First-principles data

According to DFT-r2SCAN, the Cl–Cl solute pair (both atoms on Cu lattice sites) in cubic Cu [Fm-3m, No. 225] (108-atom host supercell) (remark: not checked against measurements; the two sharing one site, which wasn't tried, may be lower; the interaction reaches far, so further shells and periodic images may matter; only an order of magnitude, with no vibrational entropy) has a log10 of the equilibrium pairing constant (the pairs' concentration over the product of the lone atoms', all per host atom, in dilute solution at 100 °C) of 9.5 and a log10 of the equilibrium pairing constant (the pairs' concentration over the product of the lone atoms', all per host atom, in dilute solution at 400 °C) of 5.6.